trigonal LuZnAlC2 (space group P3m1)
functional: HSE06
formation energy: -0.2 eV/atom